{"formula": "trigonal V₂N (divanadium nitride)", "sg": "P3̄1m", "case": "one O atom captured by the N monovacancy, energetically most favorable N site", "xc": "PBEsol on rescaled r²SCAN geometries", "remark": "not checked against measurements; includes the vacancy's move to another kind of site", "log₁₀(N_vac/N_host) for a trapped O fraction of 0.5 at T = 100 °C": -27.7, "log₁₀(N_vac/N_host) for a trapped O fraction of 0.5 at T = 400 °C": -15.2, "log₁₀(N_vac/N_host) for a trapped O fraction of 0.5 at T = 800 °C": -9.5}
{"formula": "hexagonal HfB₂ (hafnium diboride)", "sg": "P6/mmm", "case": "one O atom captured by the Hf monovacancy", "xc": "r²SCAN", "remark": "not checked against measurements", "log₁₀(N_vac/N_host) for a trapped O fraction of 0.5 at T = 100 °C": -25.1, "log₁₀(N_vac/N_host) for a trapped O fraction of 0.5 at T = 400 °C": -14.5, "log₁₀(N_vac/N_host) for a trapped O fraction of 0.5 at T = 800 °C": -9.6}
{"formula": "NbC", "sg": "Fm-3m", "case": "O trapped at a vacancy of Nb", "xc": "RPBE on rescaled r²SCAN geometries", "remark": "not checked against measurements", "log₁₀(N_vac/N_host) for a trapped O fraction of 0.5 at T = 100 °C": -51.1, "log₁₀(N_vac/N_host) for a trapped O fraction of 0.5 at T = 400 °C": -28.4, "log₁₀(N_vac/N_host) for a trapped O fraction of 0.5 at T = 800 °C": -17.9}